With r2SCAN meta-GGA, we obtain for neutral Rb_i in RbScFeCl6 (space group #149) (calculated in a cell of 27 atoms) a largest shift of a host atom of 0.337 Å.

With HSE06 hybrid DFT, we obtain for Ru7Rh2Ni (space group #156) a formation energy of 0.05 eV per atom.

Calculations on a (110)-oriented Fr3IrF6 surface (space group #225) (thickness t = 13.6 Å) with DFT (PBEsol) (remark: doubtful: the cells may differ in a second way, such as a distortion that only some of them made, so their differences needn't come from the stated change) yield an electron affinity of 1.74 eV.

With SG4, we obtain for ordered Cs0.5Rb0.5HCl2 (space group #97) a mean electronic relative permittivity of 2.421, a long-wavelength refractive index (mean over directions) of 1.556 and a birefringence (extraordinary less ordinary index) of -0.103.